DFT results

r2SCAN+rVV10 with HSE06 band edges predicts that an erbium-on-hafnium substitution (ErHf) in CdI2-type HfS2 (remark: this method missed its lab check) has a highest stable charge of 0.00 e and a lowest stable charge of -1 e.